Computed values

At the optB88-vdW level, SnGeSi10 (space group Pm) (remark: doubtful: it includes the strain energy of another functional's geometry) shows an enthalpy of mixing ΔH_mix from the Pm end members GeSi5 and SnSi5 of 4.594 meV/atom.